First-principles data

Compound, System, Functional, Result
the reactant complex of the gas-phase ligand exchange WOCl4 + SiH3N(CH3)2 → WO(N(CH3)2)Cl3 + SiH3Cl, singlet, ωB97X-D3(BJ), W-Cl bond length (bond that breaks during the reaction) 2.31 angstrom; W-Cl Mayer bond order (bond broken by the reaction) 1.04; Si-N bond length (bond that breaks during the reaction) 1.79 angstrom; Si-N Mayer bond order (bond broken by the reaction) 0.89; r(W–N) for the bond made in the reaction 2.58 angstrom; Mayer bond order for the tungsten–nitrogen bond established in the course of the reaction 0.24
TS for the abstraction WO₂Cl₂ + CH₃ → WO₂Cl + CH₃Cl in the gas phase, on the S = 1/2 spin surface, ωB97X-D3(BJ), interatomic distance R(W-Cl) of the cleaving bond 2.29 angstrom; MBO of the breaking W–Cl bond 0.94; forming C–Cl bond length 2.18 angstrom; Mayer bond order between the bond-forming C and Cl atoms 0.42
gas-phase reaction WCl5 + SiH(NH2)3 → WHCl4 + SiCl(NH2)3, second reactant: a molecular model of a hydride on nitride; surface modeled: silicon nitride, ωB97X-D3(BJ), "length of the first reactant's tungsten–chlorine bond undergoing reaction 2.30 angstrom; W-Cl Mayer BO (reacting bond, reactant 1) 1.10; Hirshfeld partial charge on the W atom of the first reactant 0.51 e; reacting Si-H bond distance in reactant 2 1.49 angstrom; Mayer bond index for the Si-H bond that reacts in the second reactant 0.95; silicon partial charge in reactant 2 (Hirshfeld scheme) 0.42 e"
the reactant complex of the gas-phase reaction WCl5 + Si(OOH)(OSiH3)3 → W(OOSi(OSiH3)3)Cl4 + HCl, doublet; second reactant: a molecular model of a hydroperoxide; surface modeled: silica, ωB97X-D3(BJ), W-Cl bond length (bond that breaks during the reaction) 2.36 angstrom; W-Cl Mayer bond order (bond broken by the reaction) 0.94; H-O bond length (bond that breaks during the reaction) 0.99 angstrom; H-O Mayer bond order (bond broken by the reaction) 0.90; r(W–O) for the bond made in the reaction 3.12 angstrom; Mayer bond order for the tungsten–oxygen bond established in the course of the reaction 0.03
the transition state of the gas-phase protolysis WCl6 + (CH3)2NNH2 → W(CH3N(CH3)NH)Cl5 + HCl, singlet path, ωB97X-D3(BJ), interatomic distance R(W-Cl) of the cleaving bond 3.18 angstrom; MBO of the breaking W–Cl bond 0.49; interatomic distance R(H-N) of the cleaving bond 1.07 angstrom; MBO of the breaking H–N bond 0.75; forming W–N bond length 2.16 angstrom; Mayer bond order between the bond-forming W and N atoms 1.20